According to TM, a (010)-oriented ordered AlP0.8As0.2 surface (Cm, no. 8) (thickness t = 7.8 Å) has a conduction band minimum below the vacuum level of 4.32 eV. At the DFT-HSE06 level, a (100)-oriented ordered PbS0.5Se0.5 surface (Fmmm, no. 69) (thickness t = 10.6 Å) shows a conduction band minimum below the vacuum level of 4.13 eV. At the DFT-HSE06 level, the (010) surface of MgCd3HgTe5 (Cm) (6.9 Å film) shows a conduction band minimum below the vacuum level of 3.52 eV. At the DFT-r2SCAN level, the (10-10) surface of K2HfH6 (P-62m) (16.3 Å film) shows a conduction band minimum below the vacuum level of 0.32 eV. According to HISS, the (010) surface of KTlCdSnTe4 (I222) (4.2 Å film) has a conduction band minimum below the vacuum level of 4.22 eV. According to vdW-DF2, the (010) surface of AgH3NBr (P21/m) (14.8 Å film) has a conduction band minimum below the vacuum level of 3.36 eV. According to DFT-r2SCAN, a (010)-oriented Ba2Se3 surface (Cmc2_1, no. 36) (thickness t = 13.2 Å) has a conduction band minimum below the vacuum level of 2.71 eV. At the DFT (LDA) level, a sheet of Pd2SeS3 (Pc) (2 layers) shows a conduction band minimum below the vacuum level of 4.92 eV. According to DFT-PBEsol, the (11-20) surface of BaCa2Br6 (P-31m) (3.7 Å film) has a conduction band minimum below the vacuum level of 2.49 eV. At the DFT (LDA) level, a (010)-oriented Cd3HgS3Se surface (Cm, no. 8) (thickness t = 6.3 Å) shows a conduction band minimum below the vacuum level of 4.15 eV. At the r²SCAN+D3(BJ) level, an isolated sheet of Hf2TiS5Se (Cm, no. 8) (3L) shows a conduction band minimum below the vacuum level of 5.58 eV. At the DFT-r2SCAN level, a (100)-oriented Mg2AuGaSe4 surface (I-42m, no. 121) (thickness t = 8.9 Å) shows a conduction band minimum below the vacuum level of 4.57 eV. At the HISS level, a (11-20)-oriented ZnSiO3 ilmenite surface (thickness t = 7.1 Å) shows a conduction band minimum below the vacuum level of 3.08 eV. According to DFT-PBEsol, a (010)-oriented Bi2InS4I surface (C2/m, no. 12) (thickness t = 9.8 Å) has a conduction band minimum below the vacuum level of 4.25 eV. At the HSE12s level, a (10-10)-oriented ordered Sn0.5Ge0.25Si0.25 surface (P-3m1, no. 164) (H-capped slab of thickness 3.7 Å) (remark: doubtful: this k-mesh is coarse for a metal) shows a conduction band minimum below the vacuum level of 3.71 eV. According to DFT-r2SCAN, the (010) surface of BiGaO3 (Pmc21) (5.9 Å film) has a conduction band minimum below the vacuum level of 3.41 eV. At the DFT-r2SCAN level, an isolated sheet of In2Po5 shows a conduction band minimum below the vacuum level of 3.61 eV. According to DFT-r2SCAN, a (10-10)-oriented LiCl surface (P6_3/mmc, no. 194) (thickness t = 12.3 Å) has a conduction band minimum below the vacuum level of 1.40 eV. According to HSEsol, a (010)-oriented Rb2Au2SeTe surface (Amm2, no. 38) (thickness t = 14.0 Å) (remark: doubtful: the cells may differ in a second way, such as a distortion that only some of them made, so their differences needn't come from the stated change) has a conduction band minimum below the vacuum level of 2.45 eV. According to SCAN+rVV10, the (110) surface of RaO (Fm-3m) (16.0 Å film) has a conduction band minimum below the vacuum level of 1.06 eV. According to DFT-PBEsol, a (100)-oriented Na4GaI5 surface (C2/m, no. 12) (thickness t = 13.1 Å) has a conduction band minimum below the vacuum level of 2.16 eV. According to DFT-r2SCAN, a (100)-oriented AlHfNbO6 surface (P4_2nm, no. 102) (thickness t = 7.0 Å) has a conduction band minimum below the vacuum level of 4.90 eV. According to DFT-PBEsol, a (010) surface slab of BeZnSe2 (approx. thickness: 8 Å, orientation: {110} (parent cubic basis), substitution: Te for outermost Se) has a conduction band minimum below the vacuum level of 3.34 eV. At the DFT-HSE06 level, a (110)-oriented CaSn2S3 surface (I4/mmm, no. 139) (thickness t = 8.6 Å) shows a conduction band minimum below the vacuum level of 2.97 eV.